Calculated properties

At the HISS level, an O vacancy with added 2 H near the interface of Hf0.5Zr0.5O2/SiO2 on Si(001) (first SiO2/Hf0.5Zr0.5O2 interface (no. 2), 0.1 Å into the amorphous Hf0.5Zr0.5O2) (remark: one site in one model; includes a wider rearrangement of the stack; the same calculation in HSE06 missed its lab check) shows a transition level above valence band of Si (+2/0) of 0.40 eV.

At the HISS level, O-deficient site (V_O) with added N close to the a-HfO2/a-In2O3 interface (a-HfO2 side of interface 1, d = 5.4 Å) (remark: one site in one model; shallow levels aren't counted; the passivant doesn't stay bonded at the defect; the defect moves or rebonds away from this site; a nearby site is lower; a lower state of another sort isn't counted; includes a wider rearrangement of the stack; a more oxidized form may be more stable) shows a stable charge with the Fermi level at the VBM of amorphous In2O3 of 5 e.

According to HSE06 on r2SCAN geometries, an O atom (bonded to 1 In and 2 Ga at 1.81 to 2.20 Å) in amorphous ternary oxide containing indium and gallium in a mole ratio of 1 to 5 (quenched, defect-free, sample ID 6) (remark: such values missed their lab check; a learned potential made the glass) has a quadrupole coupling C_Q of ¹⁷O of 5.60 MHz.

At the DFT-PBEsol level, the band of the twist of NH2 bonded to Hf and Si (mixed with the wag of NH2 bonded to Hf and Si; rock of CH3 bonded to N; one mode per cell) at the reacting site after the step N-H* + Hf(NMe2)4 → N-Hf(NMe2)3* + HNMe2 on β-Si3N4(10-10) covered with NH2 (4.5 nm⁻²) and NH (4.5 nm⁻²) (1.3 nm² per periodic cell) (remark: not checked against measurements; the product may have lower forms; rough, from few k-points) shows an infrared intensity (per cell, summed over both in-plane directions) of 280 km/mol.

According to optB88-vdW//rev-vdW-DF2, the reaction Mo(C6H6)(CO)3* → Mo(cyclo[CCHCHCHCHCH])(CO)3* + H* on Mo(110) precovered with 11.4 H per nm² (slab cell with a surface area of 1.75 nm²) (remark: the same calculation in rev-vdW-DF2 missed its lab check on clean surfaces' barriers; the barrier may be too high, as the path starts above the reactants' lowest state; it binds differently on the clean surface) has an energy of the transition state less that on the clean surface, both relative to the gas of 2.01 eV.

At the DFT-r2SCAN level, Pt at the Σ11 (113)[1-10] symmetric tilt grain boundary in fcc Rh (substituting for Rh 2.3 Å from the boundary plane, one solute atom per 0.84 nm²) (remark: this method missed its lab check) shows a segregation energy from a substitutional site in bulk Rh (negative if bound) of -0.01 eV.

According to optB88-vdW//rev-vdW-DF2, HBr* → Br* + H* on tetragonal MoSi2(110) (Mo/Si-terminated) (remark: not checked against measurements) has a reaction energy (each species adsorbed separately) of -1.30 eV.

At the LDA on r2SCAN+rVV10 geometries level, a shorted metal-ferroelectric-metal structure of Pca2_1 ZrO2(001) with N-terminated HfN(111) as top and bottom electrodes (monodomain film of 8 cation layers, rocksalt HfN electrodes strained to the film lattice, sharp interfaces, P relative to cubic fluorite) (remark: not checked against measurements; an electrode reconstructed) shows an out-of-plane electric field in the film (negative if it opposes the polarization) of 1.0 MV/cm.

At the DFT-r2SCAN level, C at an interstitial site near the interface between (0001)-oriented 4H-SiC and its Al2O3 overlayer (1.0 Å into the amorphous Al2O3 from interface 1, the Si face, (0001), of 4H-SiC against Al2O3, bonded to 1 O + 1 Si at charge +2, bonded to 1 Al + 1 H + 1 O + 1 Si at charge -2, Fermi level at the VBM of 4H-SiC, against graphite) (remark: one site in one model; includes a wider rearrangement of the stack; the defect moves or rebonds away from this site; not converged with the cell's size; not checked against measurements) shows a formation energy (charge -2) of 8.19 eV.

According to PBEsol on rescaled r2SCAN geometries, an excess oxygen atom in a-Ni50Ta50 (in one cell, at the highest saddle of the easiest endless path, with nearby atoms Ni 1.88, Ta 2.05, Ta 2.07, Ta 2.15, Ta 2.59 Å away, without zero-point energy) (remark: not checked against measurements; for H in metallic glasses such barriers are mostly above the measured ones; a learned potential made the glass) has an activation energy of permeation (per atom, from triplet O2 gas) of -1.87 eV and an activation energy of diffusion of 1.98 eV.

According to RPBE//rev-vdW-DF2, Ir(100) with adsorbed NH3 (remark: the same calculation in rev-vdW-DF2 missed its lab check on binding energies) has a harmonic free energy of adsorption at 10 Pa (200 °C) of 0.28 eV, a harmonic free energy of adsorption at 10 Pa (300 °C) of 0.50 eV and a harmonic free energy of adsorption at 10 Pa (400 °C) of 0.71 eV.

At the DD-RSH-CAM level, the point defect B_{P} in ordered In0.25Al0.75P (P-43m, cubic) (atomically ordered alloy) (remark: a charge may not be stable; a further charge may be stable) shows a highest stable charge of 4 e.

According to DFT-HSE06, an O vacancy with added S near the interface of monoclinic HfO2(001) on amorphous SiO2 (z = 0.2 Å into m-HfO2, with z = 0 at interface 1) (remark: one site in one model; the defect moves or rebonds away from this site; not checked against measurements) has a binding energy (positive if bound) relative to a free S atom (Fermi level at mid-gap of monoclinic HfO2) of 1.53 eV.

At the DD-PBE0 on HSE06 geometries level, the La_{Zr}–La_{Zr} pair in zircon (O4SiZr) (charge -1, spin 1/2, about Cs symmetry, nucleus: Zr with 8 O at 2.08 to 2.32 Å, 4.53 Å from the atom with the most spin) (remark: the isotropic part lacks core polarization) shows an axial ⁹¹Zr hyperfine coupling b (A∥ = a + 2b) of -2.75 MHz.

At the RPBE level, Fe diffusion along the coincidence interface of Cu(111) with β-Si3N4(0001) (matched at 9:1 surface cells, rotated by 0°, Si3N4 strained by -0.3% and -0.3%) (remark: the same calculation in r2SCAN missed its lab check; an idealized interface) shows a migration barrier of the pair of substitutional Fe and a vacancy on Cu sites (along [-101]) of 1.35 eV and a migration barrier of the pair of substitutional Fe and a vacancy on Cu sites (along [1-21]) of 1.35 eV.

At the HSE06-D3(BJ)//r2SCAN+rVV10 level, the etch step *OH + *OH → *O + H2O(g) (H2O forming from OH and a neighbouring OH; once the site has reacted with 2 HCl) on pristine monoclinic ZrO2(001) (A_cell = 1.07 nm²) (remark: the surface is metastable, as it has a lower form) shows a calculated gap of the thin slab with its surface states (at the transition state) of 4.69 eV, a calculated gap of the thin slab with its surface states (after the step, with any gaseous product gone) of 5.07 eV, a highest occupied level of the slab (after the step, with any gaseous product gone, relative to vacuum) of -8.74 eV and a lowest unoccupied level of the slab (after the step, with any gaseous product gone, relative to vacuum) of -3.67 eV.

At the collision-limit rate theory on CCSD(T)//ωB97X-D3(BJ) level, the bimolecular gas-phase exchange Sn(CH3)Cl + Al(CH3)3 → Sn(CH3)2 + Al(CH3)2Cl (remark: not checked against measurements; no saddle was found, and the real rate may be far lower) shows a log10 of an upper bound on the rate constant in cm³ molecule⁻¹ s⁻¹ (100 °C, high-pressure limit) of -9.5, a log10 of an upper bound on the rate constant in cm³ molecule⁻¹ s⁻¹ (200 °C, high-pressure limit) of -9.5, a log10 of an upper bound on the rate constant in cm³ molecule⁻¹ s⁻¹ (300 °C, high-pressure limit) of -9.4 and a log10 of an upper bound on the rate constant in cm³ molecule⁻¹ s⁻¹ (400 °C, high-pressure limit) of -9.4.

According to DFT-r2SCAN, the 16 O atoms (those within 4 Å of the defect) at an O vacancy with one H 2.0 Å away (charge -1; as H on metal; the missing O was bonded to 1 In and 2 Ga; the metals nearest to the vacant site are In at 1.5 Å, Ga at 2.0 Å, Ga at 2.6 Å, Zn at 3.3 Å and Ga at 3.4 Å) in amorphous mixed oxide of indium, gallium and zinc in the atomic proportions 2:3:1 (remark: not checked against measurements; a learned potential made the glass; it may ionize in a larger cell; metals trap two of the electrons, and in HSE06 such forms are almost never as stable as charge +1; without the cell's charged background, about 0.2 eV higher per unit of positive charge) has a mean initial-state O 1s binding-energy shift (relative to the same atoms without the defect) of -0.05 eV.

At the HSE06-D3(BJ)//r2SCAN+rVV10 level, the reaction O-H* + SiH(NMe2)3 → O-SiH(NMe2)2* + HNMe2 (first ligand exchange) on chlorinated α-Al2O3(0001), with 5.1 terminal Cl and 5.1 bridging OH per nm² (1.37 nm² cell) (remark: r2SCAN+rVV10 missed its lab check on barriers; the path ends above the lowest product, and the step's own rise may be far lower) shows an overall barrier (largest rise from any state to a later one, desorption included) of 2.88 eV.

At the r2SCAN on HSE06 geometries level, the Ca_{Al}–Ge_{Al} pair in AlN (charge -1, spin 1/2, about C1 symmetry, nucleus: Al with 4 N at 1.83 to 1.90 Å, 3.27 Å from the atom with the most spin) (remark: this charge is never the stable one; the isotropic part lacks core polarization) shows an isotropic ²⁷Al hyperfine coupling a of 27.0 MHz and an axial ²⁷Al hyperfine coupling b (A∥ = a + 2b) of 2.34 MHz.

At the RPBE ΔSCF on r2SCAN+rVV10 geometries level, an N atom (in C6H14N; bonded to 2 C, and to Ti of the surface) of the adsorbed product of the step SiH3(NiPr2) → SiH3* + NiPr2* on clean TiN(100) surface (at a coverage of 0.86/nm²) (remark: its lab check passed, but had no case like this; the product may have lower forms) shows a core-level N 1s binding energy (from the Fermi level, calibrated to one measured line) of 397.61 eV and a core-level N 1s binding-energy shift (relative to the substrate's own line) of 0.39 eV.

At the DFT-r2SCAN level, the defect pair of silicon and off-center fluorine, each replacing one ruthenium atom, in Ru (P6_3/mmc, hexagonal) (96-site supercell, pair separation 3.64 Å, lattice-site separation 4.27 Å, 3 common host neighbors, F coordinated by 3 Ru) shows a change in the relaxation volume on pairing of -0.2 Å³, a largest displacement of a host atom of 0.05 Å, a Bader charge of Si of 0.34 e, a shortest Si-Ru distance of 2.61 Å, a displacement of Si off the lattice site of 0.05 Å and a Bader charge of F of -0.67 e.

At the r2SCAN on r2SCAN+rVV10 geometries level, an N atom (in C9H24HfN3; bonded to 2 C and Hf; accepting an H bond from O; one of 3 alike) of the adsorbed product of the step O-H* + Hf(NEtMe)4 → O-Hf(NEtMe)3* + HNEtMe on hydroxylated hexagonal La2O3(0001) with a surface OH concentration of 10.0 × 10¹⁴ cm⁻² (at a coverage of 0.83/nm²) (remark: one of several forms of this termination; the surface is metastable, as it has a lower form; the product may have lower forms; a little less sure, as it converged slowly) shows a Bader charge of N (with the core hole, counting its charge) of -1.21 e and an adsorbate's gain of Bader electrons with the core hole (which overstates the charge transfer) of 0.17.

At the PW6B95-D3(BJ)//ωB97X-D3(BJ) level, the reactant complex of the gas-phase reaction Mo(CO)5 + Si(OH)3(Si(OH)3) → Mo(Si(OH)3)2(CO)5 (singlet; second reactant: a molecular model of an oxygen vacancy, which is an Si-Si bond; surface modeled: silica) (remark: not checked against measurements) shows an enthalpy at 298 K relative to the separated reactants of -97.0 kJ/mol.

According to DFT-r2SCAN, a Zn atom (bonded to 4 O; 3.90 Å from the defect) at interstitial H (charge -1; as H on metal; nearest metals Zn at 1.7 Å, Zn at 1.7 Å, Zn at 1.7 Å, Zn at 3.3 Å and Zn at 3.4 Å) in amorphous ternary oxide containing indium and zinc in a mole ratio of 1 to 5 (remark: such values missed their lab check; a learned potential made the glass; usually not the lowest form at this charge) has a quadrupole coupling C_Q of ⁶⁷Zn of 13.8 MHz and a field-gradient asymmetry η of 0.55.

At the PBE0-D3(BJ) on r2SCAN+rVV10 geometries level, the reaction Si-O + HBr → Si-Br + H-O of one molecule with one Si-O bond in borophosphosilicate glass (Si28B6P4O75, B:P:Si = 3:2:14) (for cleavage of one 1.6 Å bond chosen for its low final-state energy, with attack on Si bound to 4 O and the leaving-group O joining 1 B and 1 Si at 140°) (remark: barely checked against measurements; the glass is a bond-switching model; probably about 0.2 eV too low, to judge by coupled cluster on molecules) shows a transition-state energy (relative to the free gas and the empty glass) of 1.52 eV and an activation barrier (from the molecule's lowest state beside the bond) of 1.82 eV.

According to DFT-r2SCAN, an O atom (bonded to 1 In and 2 Ga; to 1 In, 1 Ga and 1 Zn without the defect; 3.71 Å from the defect) at interstitial H (charge -1; as a hydroxyl; nearest metals Ga at 2.4 Å, Ga at 2.6 Å, Ga at 2.6 Å, Zn at 2.7 Å and Zn at 2.8 Å) in amorphous In-Ga-Zn oxide (In:Ga:Zn = 1:1:4) (remark: not checked against measurements; a learned potential made the glass; it may ionize in a larger cell; metals trap two of the electrons, and in HSE06 such forms are almost never as stable as charge +1; includes a lasting rearrangement of the glass; without the cell's charged background, about 0.2 eV higher per unit of positive charge; with the core hole its sign may differ) has an initial-state O 1s binding-energy shift (relative to its element's mean in the defect-free film) of 0.40 eV and an initial-state O 1s binding-energy shift (relative to the same atom without the defect) of 0.52 eV.

According to r2SCAN-D4/SMD//B3LYP-D4, the reaction in water of the HF2⁻ anion with the silicon nitride model compound Si(NH2)2(OH)-NHSiH3 to break the Si–N bond (6 added explicit waters, c(etchant) = 1 mol/L, along the associative path) (remark: this method missed its lab check) has a Gibbs energy of the product complex relative to the separated reactants (25 °C) of -65.1 kJ/mol.

According to r2SCAN+rVV10, a surface Ge atom (bonded to 3 Ge, and to As of the adsorbate; 0.7 Å below the adsorbate-free surface's top heavy atom) beside intact adsorbed AsH3 on bare Ge(100) slab with p(2×2) dimer buckling (at a coverage of 0.78/nm²) (remark: at best metastable, as a reacted form is lower) has a shortest bond length Ge-Ge of 2.47 Å, a longest bond length Ge-Ge of 2.59 Å and a bond length Ge-As (to the adsorbate) of 2.53 Å.

At the r2SCAN+rVV10 on rescaled r2SCAN geometries level, I at a vacancy trap on the Al sublattice of Al2Pt (Fm-3m, cubic) (remark: not checked against measurements; the lowest interstitial has a host atom off its site, which may take a high barrier to reach; in the undisturbed crystal it would dissolve less, bind to vacancies much more strongly and perhaps move faster) shows a log10 of the vacancies per host atom needed to trap half of the I (100 °C) of -21.5, a log10 of the vacancies per host atom needed to trap half of the I (400 °C) of -11.6 and a log10 of the vacancies per host atom needed to trap half of the I (800 °C) of -7.0.

At the RPBE//rev-vdW-DF2 level, AlHF_ads → AlH_ads + F_ads on aluminum-terminated Ni2Al3(10-11) (remark: this method puts whole depositions too far uphill) shows a reaction energy (each species adsorbed separately) of -0.12 eV.

According to HISS, the N_{O}–H_{i} pair in OZn (μ_tot(q = +1) = 1 μB, μ_tot(q = 0) = 0 μB, q = 0 in a metastable atomic configuration) (remark: one vibration describes it poorly; such values missed their lab check) has a Huang Rhys factor (charge +1, from the geometry of charge 0) of 22, an effective phonon energy (charge +1, along the +1/0 configuration coordinate) of 38 meV, a Huang Rhys factor (charge 0, from the geometry of charge +1) of 27, an effective phonon energy (charge 0, along the +1/0 configuration coordinate) of 46 meV and an emission width at 0 K (electron capture at charge +1) of 0.37 eV.